Calculated properties

PBEsol gives orthorhombic Sn2Cu3Ag3 [Pmm2] ((001)-plane biaxial strain: +1%) a calculated electronic band gap of 0.0 eV.
HSEsol gives InBiS2 [P3m1] a calculated electronic band gap of 1.4 eV.
HSE06@PBE predicts that trigonal Ga4In4SSe7 [P3m1] (+1.5% biaxial (0001) strain at constant perpendicular cell length) has a calculated electronic band gap of 0.9 eV.
PBE0@PBE gives Mg2ZnO3 [Immm] (-2.4% biaxial strain in the (010) plane) a calculated electronic band gap of 5.7 eV.
PBEsol predicts that cubic AlN [F-43m] (ε_[001] = -2%, uniaxial) has a calculated electronic band gap of 3.0 eV. Experimentally, unstrained AlN (zinc blende, F-43m) has a band gap of 5.34 eV (indirect).
GW (G0W0 from PBE) gives rhombohedral NaKCl2 [R-3m] a calculated electronic band gap of 7.8 eV.
PBE0@PBE gives cubic ZrSrO3 [Pm-3m] a calculated electronic band gap of 5.9 eV.
LDA predicts that hexagonal SnSe2 [P6_3mc] (keeping the SnS2 lattice) has a calculated electronic band gap of 0.0 eV. In experiments on unstrained SnSe2 (P-3m1), the band gap is 1.0 eV.
HSE06@PBE predicts that rhombohedral In2MgGeO6 [R3] (keeping the CdIn2GeO6 lattice) has a calculated electronic band gap of 3.1 eV.
PBE0@PBE gives trigonal MgB2H8 [P-3m1] a calculated electronic band gap of 6.8 eV.
HSE06 gives tetragonal Zn5Se4Te [I-4m2] a calculated electronic band gap of 2.0 eV.
PBEsol gives monoclinic SnLi2CSiO7 [P2_1/m] a calculated electronic band gap of 3.3 eV.